DFT results

crystal  space group  case  theory  remark  energy of substitution [eV]
D022 vanadium trialuminide  -  Sc on the vanadium site, 1 in 9  LAK  doubtful: it includes the strain energy of another functional's geometry  0.62
SrAgZnSi₂  I4̄m2, tetragonal  Li on the Zn site, 1 in 5  PBEsol  -  -0.25
α-GeSe  Pnma  Bi substituting for Se, 1 in 16  PET-OMat-S (machine-learned potential)  doubtful: it includes the strain energy of another functional's geometry  1.59
MgYCu₂  Fm3̄m, cubic  La on the Y site, 1 in 8  r²SCAN+SOC  doubtful: it includes the strain energy of another functional's geometry  0.31
ordered InP₀.₇₅Sb₀.₂₅  P1, triclinic  Al on the In site (site 1 of 8), 1 in 16  r2SCAN  -  -0.37
wolframite-type indium vanadate  -  Hg on the In site, 1 in 4  PBEsol  -  4.46
YRu₂Ga₂B  P4/mmm, tetragonal  Co on the Ru site, 1 in 8  BLYP  doubtful: it includes the strain energy of another functional's geometry  0.47
Cu3Au-type CrPt₃  -  Pd on the Pt site, 1 in 24  PBEsol  -  0.18
Cs4HClBr2  P2/m  Te substituting for Cl, 1 in 4  WC  doubtful: it includes the strain energy of another functional's geometry  3.90
indium monosulfide (InS)  -  Sn on the In site in a sheet, 1 in 18  PBEsol+D3(BJ)  doubtful: it includes the strain energy of another functional's geometry  1.29
Y₈CSe₃S₄  R3̄m, rhombohedral  Lu on the Y site (next to 3 S and 3 Se), 1 in 16  rev-vdW-DF2  doubtful: it includes the strain energy of another functional's geometry  0.34
Ba₂AgO₆I  R3̄, rhombohedral  Te on the I site, 1 in 4  r²SCAN+D3(BJ)  -  -1.89
kesterite CZGS  -  Pt on the Zn site, 1 in 5  r2SCAN  -  2.57
ZrPtIn  F-43m  Co substituting for Pt, 1 in 8  BEEF-vdW  -  1.71
ordered Hg₀.₂₅Zn₀.₇₅Se₀.₂₅Te₀.₇₅  Amm2, orthorhombic  Al on the Zn site (next to 1 Se and 3 Te), 1 in 12  MACE-MPA-0+D3(BJ) (machine-learned potential)  -  0.31
TaW₃  P4/mmm, tetragonal  Zr on the Ta site, 1 in 8  PBEsol  -  0.68
In₄Ga₂Te₃Se₃  Cm, monoclinic  Sb on the Te site (next to 2 Ga and 1 In), 1 in 9  r²SCAN+D4  -  1.42
PtSSe  R-3m  Rh substituting for Pt, 1 in 8  r²SCAN+D3(BJ)  -  -0.17
WC-type zirconium monotelluride  -  S on the Te site, 1 in 18  optB88-vdW  doubtful: it includes the strain energy of another functional's geometry  -1.09
delafossite cuprous aluminate  R3̄m, rhombohedral  Pd on the Cu site, 1 in 16  r2SCAN  -  0.69
GaGe₂Bi  I4̄2d, tetragonal  Sb on the Ge site, 1 in 16  HSE06  -  0.13
chalcopyrite AIS  I4̄2d, tetragonal  Mo on the Ag site, 1 in 8  PET-OMat-S (machine-learned potential)  -  2.29
In₂GaTe₂Se  C2, monoclinic  Cl on the Se site, 1 in 5  BEEF-vdW  -  -0.86
Au4In3Sb  Pmm2  Ag substituting for Au (next to 2 Au, 3 In and 4 Sb), 1 in 16  r²SCAN+SOC  doubtful: it includes the strain energy of another functional's geometry  0.36